DFT results

r2SCAN gives ordered Sr0.5Ca0.5AuIn2 in Amm2, #38 a states at the Fermi level per eV per atom of its element (Sr 4d) of 0.35, a states at the Fermi level per eV per atom of its element (Ca 3d) of 0.29, a states at the Fermi level per eV per atom of its element (Au 5d) of 0.049, a states at the Fermi level per eV per atom of its element (In 5s) of 0.050 and a states at the Fermi level per eV per atom of its element (In 5p) of 0.29.
r2SCAN predicts that AuPdBa3 in Amm2, #38 has an interband ε2 (3 eV) of 5.5 and an interband ε2 (5 eV) of 4.0.
r²SCAN shifted to the HSE06 gap predicts that TlLa(SO4)2 in R-3m has an onset of direct absorption at 1 per μm of 6.87 eV, a calculated onset above band gap of 0.10 eV, an onset of direct absorption at 10 per μm of 7.13 eV, a direct absorption at 589 nm of 0.00 per μm and an efficiency of an ideal solar cell 0.5 μm thick by direct absorption of 0.0 %.
r2SCAN predicts that dilithium hydrogen phosphate in Pmn21, #31 has a field gradient Vzz (Li) of 0.135 ×10²¹ V/m², a field gradient's asymmetry (Li) of 0.29, a quadrupole coupling size (Li) of 0.131 MHz, a highest NQR line (Li) of 0.066 MHz, a field gradient Vzz (H) of 3.75 ×10²¹ V/m² and a field gradient's asymmetry (H) of 0.11.